We ran TM on a neutral Ag monovacancy (V_Ag) in AgPd2RhMg4 (#166) (supercell size: 32 atoms) and found that its density of states within about 0.4 eV of the Fermi level is 0.407 states/eV per atom. We ran MGGAC on a neutral S vacancy (site 1 of 3) in VSnS3Te (P3m1) (24-atom cell) (remark: doubtful: the cell, or its vacuum, may be too small for this result) and found that its density of states within about 0.4 eV of the Fermi level is 0.283 states/eV per atom, its spin polarisation near the Fermi level is 60.41 %, its net spin moment of the cell is 6.429 μB and its largest spin moment on one atom is 1.793 μB. We ran DFT (r2SCAN) on La on the Y site (La_Y) in AlSc2Y (#123) (site fraction 1/8) and found that its density of states within about 0.4 eV of the Fermi level is 1.171 states/eV per atom. We ran DFT (r2SCAN) on a neutral Ta vacancy in Ta4Al5 (I4/mmm) (27-atom cell) and found that its density of states within about 0.4 eV of the Fermi level is 0.446 states/eV per atom. When a neutral Ca monovacancy (V_Ca) in CuPdLaCa (#216) (supercell size: 32 atoms) is calculated with r2SCAN+SOC, the density of states within about 0.4 eV of the Fermi level is 0.635 states/eV per atom. When Mo substituting for Ta in TaPd (P4/nmm) (1 in 16) is calculated with hybrid DFT (HSE06), the density of states within about 0.4 eV of the Fermi level is 0.454 states/eV per atom. When GaAg2Y3 (#123) is calculated with rev-vdW-DF2, the density of states within about 0.4 eV of the Fermi level is 0.798 states/eV per atom. When Hf substituting for Sc in Y5Sc4In4 (P-1) (1 in 8) is calculated with DFT-PBEsol, the density of states within about 0.4 eV of the Fermi level is 1.089 states/eV per atom. When a neutral Pd monovacancy (V_Pd) (site 2 of 5) in SnPd12Sc3 (#123) (supercell size: 32 atoms) is calculated with DFT-PBEsol, the density of states within about 0.4 eV of the Fermi level is 0.606 states/eV per atom. When F on the O site (F_O) in NiTeO2 (#166) (site fraction 1/16) is calculated with DFT-PBEsol, the density of states within about 0.4 eV of the Fermi level is 0.490 states/eV per atom, the spin polarisation near the Fermi level is -3.91 %, the net spin moment of the cell is 0.147 μB and the largest spin moment on one atom is 1.374 μB. When neutral antisite Mo on the Ti sublattice (Mo_Ti) (site 3 of 4) in MoTi2C2Si (#156) (supercell size: 48 atoms) is calculated with r2SCAN+rVV10, the density of states within about 0.4 eV of the Fermi level is 0.398 states/eV per atom. We ran DFT-PBEsol on Sb substituting for Ge in Co6SiGe2 (P-62m) (1 in 6) and found that its density of states within about 0.4 eV of the Fermi level is 1.246 states/eV per atom, its spin polarisation near the Fermi level is -54.35 %, its net spin moment of the cell is 15.34 μB and its largest spin moment on one atom is 0.959 μB. We ran DFT-PBEsol on neutral interstitial N (N_i) in CdPd5P (#123) (supercell size: 28 atoms) and found that its density of states within about 0.4 eV of the Fermi level is 0.331 states/eV per atom. When Fe substituting for Rh in Mg4RhCu3 (P4/mmm) (1 in 4) is calculated with AM05, the density of states within about 0.4 eV of the Fermi level is 0.446 states/eV per atom, the spin polarisation near the Fermi level is -15.85 %, the net spin moment of the cell is 2.521 μB and the largest spin moment on one atom is 2.408 μB. When Au substituting for Pt in La8RuIrPt2 (P2/m) (1 in 8) is calculated with DFT (r2SCAN), the density of states within about 0.4 eV of the Fermi level is 0.881 states/eV per atom. When Ba2As (Pnma) is calculated with DFT-PBEsol, the density of states within about 0.4 eV of the Fermi level is 0.836 states/eV per atom. When RhIr7 (#225) is calculated with DFT (LDA), the density of states within about 0.4 eV of the Fermi level is 1.022 states/eV per atom. When a neutral Ga vacancy (4-fold site) in Sr2Pt4Ga3Bi (C222) (30-atom cell) is calculated with DFT (r2SCAN), the density of states within about 0.4 eV of the Fermi level is 0.454 states/eV per atom. We ran N12 on a neutral Cu monovacancy (V_Cu) (next to 3 Ga and 6 La) in GaCuLa (#157) (supercell size: 27 atoms) and found that its density of states within about 0.4 eV of the Fermi level is 0.658 states/eV per atom. When In on the Zn site (In_Zn) in ZnTiSc2N (#10) (site fraction 1/6) is calculated with DFT-PBEsol, the density of states within about 0.4 eV of the Fermi level is 0.573 states/eV per atom. When Ce2NiGa10 (I4/mmm) is calculated with DFT (r2SCAN), the density of states within about 0.4 eV of the Fermi level is 0.658 states/eV per atom and the largest spin moment on one atom is 0.959 μB. We ran vdW-DF on a neutral As monovacancy (V_As) (site 2 of 3) in AlGa4N2As3 (#160) (supercell size: 30 atoms) and found that its density of states within about 0.4 eV of the Fermi level is 0.162 states/eV per atom. We ran hybrid DFT (HSE06) on Al on the B site (Al_B) in Pt2SrB (#153) (site fraction 1/9) and found that its density of states within about 0.4 eV of the Fermi level is 0.307 states/eV per atom. We ran AM05 on Ag3Pt (#221) (remark: doubtful) and found that its density of states within about 0.4 eV of the Fermi level is 0.305 states/eV per atom.